| formula | symmetry | case | method | result | expt. |
|---|---|---|---|---|---|
| Na3ClI2 | P-3m1 | - | LDA | theoretical widest gap near the Fermi level 3.107 eV; theoretical gap between filled and empty levels 3.107 eV | - |
| SiO2 | P6322 | neutral vacancy on the Si sublattice, 36-site supercell | HSE06@PBE | theoretical widest gap near the Fermi level 4.369 eV; theoretical gap between filled and empty levels 0.899 eV; net spin moment of the cell 4 μB; largest spin moment on one atom 0.556 μB | undoped SiO2 (quartz, P3121): band gap 9.0 eV (approximate) |
| Mg2SnGeO6 | R3 | Bi-on-Sn substitution, 1 out of 4 | HSEsol | theoretical widest gap near the Fermi level 1.569 eV; theoretical gap between filled and empty levels 1.113 eV; net spin moment of the cell 1 μB; largest spin moment on one atom 0.181 μB | - |
| wurtzite ZnS | P63mc | - | PBE | theoretical widest gap near the Fermi level 2.282 eV; theoretical gap between filled and empty levels 2.282 eV | band gap 3.91 eV (2H, 2 K, gap at Gamma) |